- regular-density glassy SiO2 (structure created by bond switching), reaction Si-O + NH3 → Si-NH2 + H-O of one molecule with one Si-O bond, at one 1.61 Å bond picked as typical, with the attacked Si bonded to 4 O, and the leaving O to 2 Si at an angle of 146° to the bond: transition-state theory on r²SCAN+rVV10 (remark: not checked against measurements; the glass is a bond-switching model; other bonds change too; may be several orders of magnitude too high; no tunnelling or back reaction) log10 of the reaction rate per bond in s⁻¹ at 25 °C, in equilibrium with the gas at 1 bar -26.0
- cubic nickel monoaluminide (Pm-3m), V_Al–B complex, B next to 8 Ni and 6 Al: DFT (r2SCAN) nearest B–Ni separation 2.28 Å, nearest B–Al separation 2.91 Å, B–vacancy distance (vacancy on the nearest ideal Al site) 0.00 Å
- amorphous phase of InGaZnO4 (3 K/ps quench), Ga atom (bonded to 4 O at 1.84 to 1.93 Å) (the lower in coupling of 2 such), defect-free, quenched sample 4: r²SCAN with semicore states (remark: such values missed their lab check; a learned potential made the glass) gallium-71 quadrupolar coupling C_Q -17.5 MHz
- Mo (Im-3m), adsorbed atomic Cl on the (110) surface, unreconstructed, with the step along [1-11], on the vicinal (5 4 -1) surface with terraces 11.5 Å wide, one Cl per 8.1 Å of step, with Cl at the step, bonded to 2 Mo of the step's edge: DFT (PBEsol) (remark: not checked against measurements) energy relative to the most stable terrace site -0.30 eV
- Ru(0001) surface, no adsorbates or surface termination groups, reaction Ru(dmbd)(CO)3 → C9H9O3Ru* + H* (dissociative adsorption; dmbd = 2,3-dimethylbutadiene), 1.01 nm² cell: r²SCAN+rVV10 (remark: not checked against measurements) reactant adsorption energy (negative if bound) -3.99 eV
- Si in place of one Mo atom 2.3 Å below the Mo/Si-terminated tetragonal MoSi2(110) surface, Si relaxes off the site: RPBE on rescaled rev-vdW-DF2 geometries (remark: the same calculation in rev-vdW-DF2 missed its lab check on pure metals; metastable, as a structure with a displaced host atom lies lower) substitutional energy of Si at the Mo site (μ_Si and μ_Mo from the pure solids) 3.57 eV, segregation energy relative to the equivalent site 4.6 Å below the surface (negative if this site is favored) -0.89 eV
- a-InGaO (In:Ga = 3:1), O atom (bonded to 4 In; 2.98 Å from the defect) at an O vacancy holding one H (charge +1; as H on metal; the missing O was bonded to 1 In and 2 Ga; nearest metals Ga at 2.1 Å, In at 2.3 Å, Ga at 2.7 Å, Ga at 3.3 Å and In at 3.5 Å): HSE06 on r²SCAN geometries (remark: such values missed their lab check; a learned potential made the glass) electric quadrupole coupling constant C_Q of the O-17 nucleus 3.75 MHz
- isolated system of one neutral tellurium atom and one neutral cesium atom, lowest electronic state found, head-on collision, by centre-of-mass energy: scalar-relativistic PBE0 (remark: not checked against measurements) distance of closest approach r_0 at E = 1000 eV 0.750 Å, distance of closest approach r_0 at E = 3000 eV 0.537 Å
- gaseous ZrF(OH), name: fluoro(hydroxo)zirconium: B2GP-PLYP-D3(BJ)//ωB97X-D3(BJ) (remark: not checked against measurements) anion vertical detachment energy 0.86 eV
- h-BN-like AlN with 16.7% Lu substitution on the cation sublattice, layers constrained to be planar, clamped to the wurtzite phase's (0001) plane at +3% biaxial strain, one quasi-random Al40Lu8N48 cell: r²SCAN+rVV10 effective CN of Al 4.0, mean Al bond length 1.911 Å, effective CN of Lu 4.7, mean Lu bond length 2.146 Å, effective CN of N 3.9, mean N bond length 1.934 Å
- isolated system of one neutral carbon atom and one neutral titanium atom, lowest electronic state found, spin-unrestricted: scalar-relativistic r²SCAN (remark: spin-contaminated, so the true ground state's may differ) net number of unpaired electrons at 0.4 Å 0.00, net number of unpaired electrons at 0.45 Å 0.00, net number of unpaired electrons at 0.5 Å 0.00, net number of unpaired electrons at 1 Å 0.00
- adsorbate-free Rh (111) facet, Cl atom (in AlCl2; bonded to Al) of reacted AlCl3 (split into AlCl2 (on Rh) and Cl (on Rh)), coverage 1.01 per nm²: r²SCAN+rVV10 (remark: other products may be lower) internuclear distance of the chlorine-aluminum bond 2.10 Å, vertical position with respect to the top non-H surface atom prior to adsorption 3.8 Å
- monoclinic HfO2 (P21/c), F on O's site next to interstitial F, charge -1, spin 1/2, on the O site with 3 Hf at a mean 2.08 Å, about C1 symmetry, nucleus: O with 4 Hf at 2.12 to 2.30 Å, 2.12 Å from the atom with the most spin: r²SCAN on HSE06 geometries (remark: in a test radical the isotropic part was over 25% off the all-electron value) isotropic part of the ¹⁷O hyperfine tensor -7.67 MHz, anisotropic part b of the ¹⁷O hyperfine interaction (A∥ = a_iso + 2b) -5.48 MHz
- SnO2 (P42/mnm) doped on the Sn site at an atomic ratio Mo/(Mo+Sn) of 6.25% (1.7×10²¹ cm⁻³), periodic array of neutral dopants, at the undoped r2SCAN lattice, no spin-orbit coupling: LAK on r²SCAN geometries (remark: not checked against measurements) CBM weight on Mo 1.2 %, difference in conduction band edge energy between spin channels (minority minus majority) 0.016 eV
- orthorhombic La3B2N4 (Immm), r2SCAN structure, axes a < b < c: DFT (r2SCAN) Sharvin conductance per unit area through the (111) plane 0.190 ×10¹⁵ S/m²
- vacant N site near the junction of Si3N4 with the (001) surface of Si, 2.4 Å into the amorphous Si3N4 from interface 1, at a site bonded to 3 Si: DFT (r2SCAN) (remark: one site in one model; one charge is only metastable; includes a wider rearrangement of the stack; not converged with the cell's size; the same calculation in HSE06 missed its lab check) E_t − E_v (+1/0), Si 1.19 eV
- Si3≡Si• dangling bond near the Al2O3/Si(001) interface, 0.9 Å into the Si from interface 1, the upper (001) face of Si against Al2O3: hybrid DFT (HSE06) (remark: one site in one model; this method missed its lab check) A_iso(29Si) of the atom with the highest spin population, q = 0 -177.2 MHz
- the gas-phase reaction IrF6 + H2 → IrHF5 + HF: PBE0-D3(BJ) (remark: not checked against measurements) heat of reaction at 298 K (ΔH, negative if exothermic) -24.3 kJ/mol, entropy of reaction at 298 K and 1 bar 52 J/(mol K)
- wurtzite GaN (P63mc), Y on Ga's site, neutral, 1e20 defects/cm³: r²SCAN + T-matrix and Boltzmann transport (remark: this method missed its lab check) average defect scattering rate of 1 THz phonons from mass contrast alone 0.0035 ns⁻¹, average defect scattering rate of 1.5 THz phonons from mass contrast alone 0.019 ns⁻¹, average defect scattering rate of 2 THz phonons from mass contrast alone 0.067 ns⁻¹, average defect scattering rate of 3 THz phonons from mass contrast alone 0.49 ns⁻¹, average defect scattering rate of 4 THz phonons from mass contrast alone 3.7 ns⁻¹, average defect scattering rate of 6 THz phonons from mass contrast alone 7.0 ns⁻¹
- atomic H adsorbed on Al-terminated θ-CuAl2(001) precovered with 2.2 acac per nm², 1.83 nm² cell, acac: acetylacetonate: RPBE//rev-vdW-DF2 (remark: the same calculation in rev-vdW-DF2 missed its lab check on clean surfaces; the layer has a lower arrangement that the search missed) ΔE_form, H2(g) reference -0.11 eV
- the gas-phase reaction CoCl2(thf) → CoCl2 + THF, thf: tetrahydrofuran: a collision-limit estimate on PBE0-D3(BJ) (remark: not checked against measurements) log10 of an upper bound on the high-pressure rate constant in s⁻¹ at 200 °C 7.4, log10 of an upper bound on the high-pressure rate constant in s⁻¹ at 300 °C 9.1, log10 of an upper bound on the high-pressure rate constant in s⁻¹ at 400 °C 10.3
- Al2O3/Ge(001) interface, O atom (bonded to 2 Al at 1.67 to 1.69 Å with an angle of 123°; 6.3 Å into the amorphous Al2O3 from the interface) in a stack: hybrid DFT (HSE06) (remark: one small model of the interface) IAO-derived net atomic charge q(O) in the ground state -0.93 e
- amorphous In-Ga oxide (In:Ga = 1:1), O atom (bonded to 1 In and 2 Ga; 2.88 Å from the defect) at interstitial H (charge +1; as a hydroxyl; nearest metals Ga at 2.4 Å, In at 2.6 Å, Ga at 2.9 Å, In at 3.0 Å and In at 3.2 Å): LAK on r²SCAN geometries (remark: such values missed their lab check; a learned potential made the glass) electric quadrupole coupling constant C_Q of the O-17 nucleus 4.90 MHz
- otherwise H-passivated Si(001)-(2×1) surface, band of the symmetric Ge-H stretch of GeH3 bonded to Ge (2 modes per cell) at the reacting site after the step Ge2H6(g) → GeH3* + GeH3* (at the two atoms of one dimer (bare Ge and bare Ge)), 2.4 nm² cell: r²SCAN+rVV10 (remark: not checked against measurements; this method's intensities are noisy on Si and Ge, and weak ones by twofold or more; the product may have lower forms) infrared band strength per cell for out-of-plane polarisation 56 km/mol
- AlH3Cl adsorbed on Al-terminated Al3Ta(110): optB88-vdW//rev-vdW-DF2 (remark: the same calculation in rev-vdW-DF2 missed its lab check) E_f [reference phases: Al(s), HCl(g), H2(g)] -2.50 eV
- α-Al2O3 (R-3c), Cl on O's site next to a vacancy of O, charge +1, atom: O with 3 Al at 1.80 to 1.90 Å, 2.7 Å from the defect: DFT (r2SCAN) QTAIM atomic charge of O in the ground state -1.64 e, change in O Bader charge relative to the perfect crystal 0.03 e
- the gas-phase reaction TiI4 + H2 → TiHI3 + HI: ωB97M(2)//PBE0-D3(BJ) (remark: not checked against measurements) heat of reaction at 298 K (ΔH, negative if exothermic) 185.5 kJ/mol
- process NbF4(g) + e⁻ → NbF3(g) + F⁺(g) + 2e⁻: B2GP-PLYP-D3(BJ)//ωB97X-D3(BJ) (remark: not checked against measurements; a ground state's spin is unsure) thermodynamic energy threshold E_thr at 0 K 23.07 eV
- Heusler Pd2ScAl (Fm-3m), r2SCAN structure: DFT (PBEsol) (remark: the lattice has imaginary phonons at 295 K in one or more functionals) Sharvin conductance per unit area through the (001) plane 0.675 ×10¹⁵ S/m², Sharvin conductance per unit area through the (110) plane 0.781 ×10¹⁵ S/m², Sharvin conductance per unit area through the (111) plane 0.851 ×10¹⁵ S/m²
- bare (110) face of tungsten, reaction Hf(NMe2)4 → Hf(NMe2)3* + NMe2* (Hf(NMe2)4 = tetrakis(dimethylamido)hafnium) at a full inhibitor layer of p-toluidine (bound by toluidine → C7H8N* + ½ H2; 2.0 per nm²), 1.48 nm² cell: optB88-vdW//r²SCAN+rVV10 (remark: not checked against measurements; other bonds change too; the inhibitors move aside, over an unknown barrier) reaction energy with the products still adsorbed, referenced to the separated reactants -0.59 eV
- the gas-phase reaction [LiCl]2 → 2 LiCl: a collision-limit estimate on PBE0-D3(BJ) (remark: not checked against measurements) log10 of an upper bound on the high-pressure rate constant in s⁻¹ at 200 °C -7.0, log10 of an upper bound on the high-pressure rate constant in s⁻¹ at 300 °C -2.9, log10 of an upper bound on the high-pressure rate constant in s⁻¹ at 400 °C -0.1
- amorphous In-Ga-Zn oxide (In:Ga:Zn = 2:1:2), In atom (bonded to 4 O; 2.44 Å from the defect) at interstitial H (charge +1; as a hydroxyl; nearest metals Ga at 2.4 Å, In at 2.4 Å, In at 2.7 Å, Zn at 2.8 Å and Zn at 3.0 Å): DFT (r2SCAN) (remark: not checked against measurements; a learned potential made the glass; without the cell's charged background, about 0.2 eV higher per unit of positive charge; with the core hole its sign may differ) initial-state contribution to the In 1s binding energy shift from the average over In atoms in the defect-free film 0.39 eV, In 1s binding energy shift without final-state effects, relative to the same atom in the absence of the defect 0.45 eV